Simulation summary

PtNi2Cu3 in R-3m was studied in DFT-r2SCAN, where its lattice parameter a equals 5.116 Å, its unit-cell edge length c equals 18.91 Å, its density ρ equals 11.70 g/cm3, its average nearest-neighbor distance ⟨dNN⟩ equals 2.534 Å and its shortest interatomic distance equals 2.532 Å.
A Na atom occupying a Rh lattice site in NbRh in P4/mmm (1 out of 16) was studied in DFT-r2SCAN, where its lattice parameter a equals 2.869 Å, its unit-cell edge length c equals 3.849 Å, its average nearest-neighbor distance at the 12-coordinate dopant site equals 2.902 Å and its change in cell volume per atom equals 1.320 %.
A Ga atom occupying an In lattice site (next to 4 Bi and 2 Te) in In₃BiTe₂ in I4/mmm (1 out of 15) was studied in DFT-r2SCAN, where its lattice parameter a equals 4.408 Å, its unit-cell edge length c equals 18.60 Å, its average nearest-neighbor distance at the 6-coordinate dopant site equals 3.057 Å and its change in cell volume per atom equals -0.987 %.
Within DFT-r2SCAN, a Zr atom occupying an Y lattice site (next to 2 Al and 6 Zn) in Y₄Zn₃Al in Pmmm (1 out of 16) is found to have a lattice parameter a of 3.559 Å, a b-axis lattice constant of 5.037 Å, a unit-cell edge length c of 10.07 Å, an average nearest-neighbor distance at the 8-coordinate dopant site of 2.958 Å and a change in cell volume per atom of -1.443 %.
Within DFT-r2SCAN, a Sb atom occupying a Se lattice site in MgCd₆SeTe₆ in R3m (1 out of 4) is found to have a lattice parameter a of 4.602 Å, a unit-cell edge length c of 78.41 Å, an average nearest-neighbor distance at the 4-coordinate dopant site of 2.844 Å and a change in cell volume per atom of 0.766 %.
Ni₆V₆O₂₀Cl in C2 was studied in DFT-r2SCAN, where its lattice parameter a equals 13.09 Å, its b-axis lattice constant equals 8.470 Å and its unit-cell edge length c equals 7.147 Å.
Within DFT-r2SCAN, Ag₃Ga₂AlSe₆ in I4̄ is found to have a lattice parameter a of 6.013 Å and a unit-cell edge length c of 32.90 Å.
LaRhPdP₂ in P4/nmm was studied in DFT-r2SCAN, where its lattice parameter a equals 4.274 Å, its unit-cell edge length c equals 9.562 Å, its density ρ equals 7.798 g/cm3, its average nearest-neighbor distance ⟨dNN⟩ equals 2.568 Å and its shortest interatomic distance equals 2.362 Å.